Computed values

Crystal; Space group; Case; Theory; Remark; Result; experiment
HfSn4S10; C2/m, No. 12; -; MACE-MPA-0+D3(BJ) (machine-learned potential); without LO-TO splitting; highest Γ-point phonon frequency 332 1/cm; -
ZrVC2; P4/mmm; (110) surface, 8.9 Å film; PBEsol; -; work function φ 3.65 eV; -
Ca3VCAs2; P-6m2; neutral As vacancy, 28-atom cell; PBEsol; -; "N(E) within ~0.4 eV of E_F 0.621 states/eV per atom; spin polarization near the Fermi level 26.47 %; total spin magnetic moment of the cell 8.448 μB; maximum site-projected spin moment 1.971 μB"; -
CaF2-type cobalt disilicide (110) surface; -; 7.5 Å film; PBEsol; -; surface energy γ 1.99 J m⁻²; -
tin(II) oxide; -; fluorine atom occupying an oxygen lattice site (F_O) in a sheet, 25% F; PBE+D3; -; N(E) within ~0.4 eV of E_F 0.398 states/eV per atom; -
sinoite (disilicon dinitride oxide); -; (010) facet, 11.0 Å film; PBE; doubtful: it includes the strain energy of another functional's geometry; surface energy γ 1.99 J m⁻²; -
Pd2Cu3; R-3m, No. 166; -; EAM (force field); -; V/N 13.3 A^3/atom; -
KLaTiO4; P4/nmm; (100) surface, 5.7 Å film; r2SCAN; -; electron affinity 1.66 eV; -
HfTiGa2As2 (100) surface; C2, No. 5; 8.9 Å film; PBE; -; work function φ 4.25 eV; -
scotlandite (lead sulphite); -; (010) facet, 10.6 Å film; PBEsol; -; surface energy γ 0.36 J m⁻²; -
MgZnTe2; R3m; (11-20) surface, 8.8 Å film; PET-OMat-S (machine-learned potential); -; surface energy γ 0.25 J m⁻²; -
alpha-cristobalite-like carbon dioxide (100) surface; -; 8.2 Å film; LAK; -; calculated minimum direct band gap 5.833 eV; -
Si3C2Ge; C2; neutral Si vacancy (next to 3 C and 1 Ge), 36-atom cell, from the pure elements; MACE-MPA-0 (machine-learned potential); -; formation energy E_f 0.58 eV; -
Ta6NbC7; Immm, No. 71; hafnium atom occupying a tantalum lattice site (Hf_Ta) (site 3 of 3), 16.7% Hf; rev-vdW-DF2; -; N(E) within ~0.4 eV of E_F 0.308 states/eV per atom; -
InGa2As3; P3m1, No. 156; neutral vacant gallium site (Va_Ga) (site 1 of 4), 36-atom cell, from the pure elements; PBE; doubtful; formation energy E_f 3.26 eV; -
Ga4Al3As7; R3m, No. 160; cadmium atom occupying an aluminum lattice site (Cd_Al) (site 2 of 3), 1 in 9; r2SCAN; -; "cell length a 4.024 Å; c-axis length 68.93 Å; avg. dopant–NN distance (4 neighbors) 2.598 Å; relative change in volume per atom 0.905 %"; -
AlCu (11-20) surface; R-3m, No. 166; 5.6 Å film; PBE; -; "avg. NN distance r_NN 2.503 Å; height difference between the highest and lowest nuclei in the film 4.014 Å; shortest interatomic distance 2.473 Å"; -
TiMo2 (001) surface; Fmmm, No. 69; 6.6 Å film; r2SCAN; doubtful: it includes the strain energy of another functional's geometry; surface energy γ 2.84 J m⁻²; -
W2CSi; P6_3/mmc, No. 194; -; PBE; -; N(E) within ~0.4 eV of E_F 0.533 states/eV per atom; -
Fe2PtNi9; P-3m1; -; SevenNet-0 (machine-learned potential); -; "modulus of rigidity (Hill average) 59.65 GPa; modulus of elasticity (Hill average) 163.4 GPa; elastic stiffness constant C11 314.3 GPa; elastic stiffness constant C12 172.1 GPa; elastic stiffness constant C13 148.5 GPa; elastic stiffness constant C33 317.2 GPa"; -
SnPbSe2; -; 2D form; PBE; -; ionisation energy 4.11 eV; -
Mg2PBr; R3m, No. 160; germanium atom occupying a phosphorus lattice site (Ge_P), 1 in 7; PBE; -; "cell length a 4.302 Å; c-axis length 21.59 Å; avg. dopant–NN distance (4 neighbors) 2.612 Å; relative change in volume per atom 1.646 %"; -
Ge3C (11-20) surface; P-6m2, No. 187; 5.4 Å film; PBEsol; -; work function φ 4.62 eV; -
In2Ga3AlN6; Pm; -; PBE; -; "cell length a 5.736 Å; lattice constant b 3.312 Å; c-axis length 8.190 Å; mass density 5.868 g cm⁻³; avg. NN distance r_NN 1.978 Å; average distance from Al to its 4 nearest neighbors 1.948 Å"; -
TiPdSi2 (010) surface; P2_1/m, No. 11; 3.5 Å film; PBEsol; -; surface energy γ 1.56 J m⁻²; -
ZrTiSi2; Pmn21; (100) surface, 7.4 Å film; PBEsol; -; "avg. NN distance r_NN 2.488 Å; height difference between the highest and lowest nuclei in the film 5.705 Å; shortest interatomic distance 2.374 Å"; -
BaSnS2; P2_1/c, No. 14; -; PBE; -; "calculated max. energy gap near E_F 1.599 eV; calculated HOMO-LUMO gap 1.599 eV"; band gap 2.4 eV (monoclinic)
ordered Ge0.5Si0.5O2; Cmmm, No. 65; boron atom occupying a silicon lattice site (B_Si), 1 in 4; PBEsol; -; "calculated max. energy gap near E_F 2.584 eV; calculated HOMO-LUMO gap 0.000 eV"; -
jervisite (NaScSi2O6); -; (001) facet, 7.7 Å film; PBEsol; -; electron affinity 3.68 eV; -
fcc lanthanum metal (001) surface; Fm-3m, No. 225; 10.3 Å film; SevenNet-0 (machine-learned potential); -; surface energy γ 0.42 J m⁻²; -
indium(II) sulfide; -; 2D form; HSE06; -; ionisation energy 6.95 eV; -
ZrTaC2 (11-20) surface; R-3m, No. 166; 6.4 Å film; PET-OMAD-S (machine-learned potential); -; surface energy γ 3.52 J m⁻²; -